Computed values

r2SCAN meta-GGA run on MgInGa6 (Pmm2) finished: real part ε1 of the complex permittivity for 633 nm light = -34, dielectric loss factor ε″ at 633 nm wavelength = 31
r2SCAN meta-GGA run on hexagonal intermetallic Hf2PdZn3 (P6/mmm, hexagonal) finished: real part ε1 of the complex permittivity for 633 nm light = -1.7, dielectric loss factor ε″ at 633 nm wavelength = 17